{"compound": "trigonal calcium cadmium oxide CaCd7O8", "space_group": "P3m1", "method": "r2SCAN", "electron effective mass [m_e]": 0.15}
{"compound": "rhombohedral lutetium scandium gallium nitride LuSc2Ga2N5", "space_group": "R-3m", "method": "PBEsol", "electron effective mass [m_e]": 0.40}
{"compound": "tetragonal yttrium niobium vanadium oxide Y2NbVO8", "space_group": "I-4", "method": "r2SCAN", "remark": "doubtful", "electron effective mass [m_e]": 3.48}
{"compound": "hexagonal barium gallium oxide BaGa2O4", "space_group": "P6322", "method": "MVS", "electron effective mass [m_e]": 0.40}
{"compound": "ScSbSe3", "space_group": "P21/m", "method": "r2SCAN", "electron effective mass [m_e]": 0.57}
{"compound": "monoclinic MgBaB2O5", "space_group": "C2", "method": "r2SCAN", "electron effective mass [m_e]": 0.52}
{"compound": "rhombohedral SiBiTe3", "space_group": "R-3", "method": "HSE06+D3(BJ)", "electron effective mass [m_e]": 0.14}
{"compound": "tetragonal GaYO2S", "space_group": "P4mm", "method": "PBEsol", "electron effective mass [m_e]": 0.25}